DFT results

At the LAK on r²SCAN geometries level, an O atom (bonded to 3 In and 1 Ga; 3.53 Å from the defect) at an O vacancy (charge 0; the missing O was bonded to 1 In, 1 Ga and 1 Zn; nearest metals Zn at 1.3 Å, Ga at 2.0 Å, In at 2.4 Å, Ga at 3.2 Å and Ga at 3.5 Å) in amorphous phase of InGaZnO4 (270 K/ps quench) (remark: such values missed their lab check; a learned potential made the glass) shows a C_Q (e²qQ/h) of ¹⁷O of 2.75 MHz.